When Ni6TiSi2Ge2 (Amm2) is calculated with DFT (LDA) (remark: doubtful: it includes the strain energy of another functional's geometry), the ΔE_mix vs. P-6m2 Ni6TiGe4 and P-6m2 Ni6TiSi4 is -12.93 meV per atom.
We ran DFT (LDA) on Ni6TiSiGe3 (P-6m2) (remark: doubtful: it includes the strain energy of another functional's geometry) and found that its ΔE_mix vs. P-6m2 Ni6TiGe4 and P-6m2 Ni6TiSi4 is -19.20 meV per atom.